Within SevenNet-l3i5 (machine-learned potential), ordered HfSi0.5Ge0.5O4 [I-4m2, tetragonal] is found to have a formation energy referenced to the I41/amd phases of HfSiO4 and HfGeO4 of 4.717 meV/atom.